r²SCAN + SOC predicts that CB electrons in aluminum tantalate (space group #30) (remark: The electrons are so heavy that they may hop rather than move in bands, which the calculation assumes) has a thermoelectric power (TEP) at room temperature with doping of 1e+18 per cubic centimetre of -775 uV/K, a thermoelectric power (TEP) at room temperature with doping of 1e+19 per cubic centimetre of -577 uV/K, a thermoelectric power (TEP) at room temperature with doping of 1e+20 per cubic centimetre of -379 uV/K and a thermoelectric power (TEP) at room temperature with doping of 1e+21 per cubic centimetre of -183 uV/K.

HSE06 + SOC predicts that p-type conduction in CaAl2Si2-type As₂BaMg₂ (space group #164) has a thermoelectric power (TEP) at room temperature with doping of 1e+18 per cubic centimetre of 473 uV/K, a thermoelectric power (TEP) at room temperature with doping of 1e+19 per cubic centimetre of 284 uV/K, a thermoelectric power (TEP) at room temperature with doping of 1e+20 per cubic centimetre of 126 uV/K and a thermoelectric power (TEP) at room temperature with doping of 1e+21 per cubic centimetre of 45 uV/K.